First-principles data

| Crystal | Case | Method | Remark | log10 of the Pt(111)/SiO₂ uptake rate ratio at 150 °C |
|---|---|---|---|---|
| Pt(111) (clean) vs. a-SiO₂ (4.1 OH nm⁻²) | initial uptake of tricarbonyl(trimethylenemethane)ruthenium after the inhibitor butanethiol (100 Pa; a full layer wherever it stays), precursor gas at 10 Pa | transition-state theory on r2SCAN+rVV10 (no better than guessing on published processes) | this method missed its lab check on sticking probabilities; first steps on ideal surfaces, not a film's selectivity; one patch of a glass that a learned potential made; the reference surface relaxed to a lower form; the slab has a lower form; this approach missed its lab check on selectivity; uptake on Pt(111) may be too low | -38.4 |